First-principles data

r²SCAN+rVV10 gives trigonal Se4Ta2Te2V in #156 an electric field gradient (EFG) Vzz at vanadium nuclei of -4.12 ×10²¹ V/m², an EFG asymmetry (V) of 0.00, a V quadrupolar coupling magnitude of 5.19 MHz and a V NQR frequency ν_NQR (highest line) of 1.11 MHz.